Simulation summary

Within LDA (VWN), ScInGaAlO6 (#146) (remark: doubtful) is found to have a harmonic mean of the directional hole effective masses of 1.902 m_e.
ordered W0.25Mo0.75Se1.5Te0.5 (#6) was studied in PBE+D3(BJ) (remark: doubtful), where its harmonic mean of the directional hole effective masses equals 1.077 m_e.
Within DFT-r2SCAN, BaZnOSe (#6) is found to have a harmonic mean of the directional hole effective masses of 0.649 m_e.
MgGeTi2O6 (#146) was studied in WC, where its harmonic mean of the directional hole effective masses equals 6.843 m_e.
Within GLLB-SC, a freestanding sheet of ordered Sn0.5Ge0.5S0.5Se0.5 (#6) (2 monolayers) (remark: doubtful) is found to have a harmonic mean of the directional hole effective masses of 0.447 m_e.
ordered In0.8Al0.2P0.6As0.4 (#160) was studied in DFT-PBEsol, where its harmonic mean of the directional hole effective masses equals 0.087 m_e.
Within DFT-PBEsol, a freestanding sheet of Sn3S2Se4 (#8) (2 monolayers) is found to have a harmonic mean of the directional hole effective masses of 0.355 m_e.
Within PBE+D3(BJ), a freestanding sheet of ordered Hf0.5Ti0.5S2 (#10) (2 monolayers) is found to have a harmonic mean of the directional hole effective masses of 0.210 m_e.
In2GaAl3P6 (P31m) was studied in PBE+D3(BJ), where its harmonic mean of the directional hole effective masses equals 0.297 m_e.
Within DFT-PBEsol, Cs2PbCdBr5Cl (#47) is found to have a harmonic mean of the directional hole effective masses of 0.181 m_e.
Within DFT-r2SCAN, SrMgSnZrO6 (#82) is found to have a harmonic mean of the directional hole effective masses of 1.410 m_e.
ordered W0.25Mo0.75Se0.25S1.25Te0.5 (#6) was studied in optB88-vdW (remark: doubtful: the gap is so narrow that the bands may be inverted), where its harmonic mean of the directional hole effective masses equals 2.767 m_e.
Within revPBE+D3(BJ), a freestanding sheet of 2H-SnS2 (1 monolayer) is found to have a harmonic mean of the directional hole effective masses of 0.444 m_e.
ordered W0.5Mo0.5Te2 (#8) was studied in DFT-PBEsol, where its harmonic mean of the directional hole effective masses equals 1.299 m_e.
A freestanding sheet of β-CdH2O2 (2 monolayers) was studied in r²SCAN+rVV10 (remark: doubtful), where its harmonic mean of the directional hole effective masses equals 1.132 m_e.
Within DFT-r2SCAN, YSc2InGa2N6 (#8) (remark: doubtful) is found to have a harmonic mean of the directional hole effective masses of 0.647 m_e.
Within DFT-r2SCAN, HfSnSO3 (Cm) is found to have a harmonic mean of the directional hole effective masses of 1.704 m_e.
Within DFT-PBE, Al6P3Sb2As (#6) (remark: doubtful) is found to have a harmonic mean of the directional hole effective masses of 0.265 m_e.
Within DFT-r2SCAN, KH2P (P21/m) is found to have a harmonic mean of the directional hole effective masses of 0.767 m_e.
Within DFT-r2SCAN, BaCdOSe (#6) is found to have a harmonic mean of the directional hole effective masses of 0.504 m_e.
Within PBE+D3(BJ), P2S3 (P-1) is found to have a harmonic mean of the directional hole effective masses of 1.009 m_e.
AlIn2Ga3P6 (#8) was studied in DFT-PBE, where its harmonic mean of the directional hole effective masses equals 0.219 m_e.
Within DFT-PBE, ScTi2TaO8 (I-4) is found to have a harmonic mean of the directional hole effective masses of 1.810 m_e.
Within r²SCAN+rVV10, a sheet of PbBr2 (Pnma) (3 layers) is found to have a harmonic mean of the directional hole effective masses of 1.187 m_e.